Calculations on LiAc₃Co₂O₉ (P3̄m1, #164) with HSE06 yield a calculated direct gap Eg^dir of 2.58 eV and a calculated Eg^SOC of 2.11 eV.